[r2SCAN+rVV10] Al2 Ge1 Se1 (space group I-42d, #122): crystal density = 3.63 g/cm³, decomposition energy ΔE_d (compound minus competing phases) = 19 meV per atom, energy of cohesion = 3.98 eV atom⁻¹
[vdW-DF-cx] ruthenia (RuO2) (space group P4_2/mnm, #136): crystal density = 7.11 g/cm³, decomposition energy ΔE_d (compound minus competing phases) = -195 meV per atom, electronic density of states at the Fermi level N(E_F) = 0.57 per eV per atom [expt.: density 6.97 g/cm³ (rutile)]